First-principles data

formula & space group & case & theory & remark & result \\
\hline
NaLa$_2$TaO$_6$ & R3, rhombohedral & neutral La vacancy (site 1 of 2), 30-atom supercell & PBEsol & - & net spin moment of the cell 3 μB \\
TiCo$_6$Al & P4/mmm, tetragonal & neutral Co vacancy (next to 8 Co and 4 Ti), 32-atom supercell & PBEsol & - & density of states within about 0.4 eV of the Fermi level 1.290 states/eV per atom; spin polarisation near the Fermi level -58.47 %; net spin moment of the cell 23.96 μB; largest spin moment on one atom 1.444 μB \\
AgAl7 & P4/mmm & neutral Ag-on-Al antisite (site 3 of 4), 32-atom cell, Al-rich & r2SCAN & doubtful & formation energy 0.10 eV \\
In3NP2 & Cmc21 & (110) surface, 11.5 Å film & vdW-DF-C09 & doubtful: it includes the strain energy of another functional's geometry & surface energy 0.75 J/m2 \\
CaRhN & P4/mmm, tetragonal & (1 1 0) face, film 7.5 angstroms in thickness & r2SCAN & doubtful & work function 3.63 eV \\
PtCu3 & Pm-3m & Bi substituting for Cu, 1 in 24 & HSE06 & - & density of states within about 0.4 eV of the Fermi level 0.191 states/eV per atom \\
Ca$_4$PdAg & P4/mcc, tetragonal & - & SevenNet-0 (machine-learned potential) & - & bulk modulus 28 GPa \\
YScO$_4$ & Cm, monoclinic & Ti dopant on an Y site, dopant: Ti, 12.5% & PBEsol & - & calculated widest gap near the Fermi level 1.081 eV; calculated gap between filled and empty levels 0.000 eV \\
In$_3$Ga$_5$Se$_4$S$_4$ & Pm, monoclinic & freestanding sheet, 1 monolayer & HISS & - & electron effective mass 0.28 m_e \\
In$_3$PAs$_2$ & P$\bar{3}$m1, trigonal & neutral P vacancy, 24-atom supercell & PBEsol & - & mean outward shift of the defect site's first shell of neighbours 0.119 Å; largest shift of a host atom 0.119 Å \\
CrAlF$_6$ & R$\bar{3}$, rhombohedral & Hg dopant on an Al site, 1-in-4 replacement & HSE06 & - & calculated widest gap near the Fermi level 4.103 eV; calculated gap between filled and empty levels 0.000 eV; net spin moment of the cell 11 μB; largest spin moment on one atom 2.577 μB \\
double perovskite SFRO & I4/m, tetragonal & (1 0 0) face, film 8.3 angstroms in thickness & r2SCAN+rVV10 & doubtful & electron affinity 3.92 eV \\